Simulation summary

With DD-PBE0, we obtain for O-vacancy defect in a-In-Ga-Zn-O of metal composition In:Ga:Zn = 1:3:6 (atomic) (Fermi level at the conduction band minimum (CBM), statistics over 32 possible electron trap sites) (remark: a learned potential made the glass; not checked against measurements) a fraction of sites for which q = +2 is the stable charge state of 6 %.